Simulation summary

barium calcium phosphide BaCa2P2 (P-3m1), (10-11) surface, thickness t = 7.2 Å by HSE06 hybrid DFT → electron affinity χ 1.42 eV